Calculated properties

Within DFT-r2SCAN, orthorhombic La5Sb in Cmmm is found to have a relative change in magnetic moment per unit volumetric strain, (dM/M)/(dV/V) of 21.4 and a hydrostatic bulk modulus of 37.3 GPa. tetragonal Ni5CrP in P4/mmm was studied in DFT-r2SCAN, where its relative change in magnetic moment per unit volumetric strain, (dM/M)/(dV/V) equals 0.58 and its hydrostatic bulk modulus equals 199 GPa. Within DFT-r2SCAN, rhombohedral Al2Ga2Mn11V in R-3m is found to have a relative change in magnetic moment per unit volumetric strain, (dM/M)/(dV/V) of 0.67 and a hydrostatic bulk modulus of 92.9 GPa. Within DFT-r2SCAN, NbCo4Rh in F-43m is found to have a relative change in magnetic moment per unit volumetric strain, (dM/M)/(dV/V) of 0.91 and a hydrostatic bulk modulus of 221 GPa.